First-principles data

r2SCAN+U predicts that Bi2CoMnO6 (C2/c) has a Bi-site V_zz of -32.2 ×10²¹ V/m², an electric field gradient asymmetry η at the bismuth nucleus of 0.25, a size of the Bi NMR quadrupolar coupling C_Q of 329 MHz, a highest zero-field quadrupole resonance frequency of the Bi nuclei of 54.5 MHz, a Co-site V_zz of 9.84 ×10²¹ V/m² and an electric field gradient asymmetry η at the cobalt nucleus of 0.29.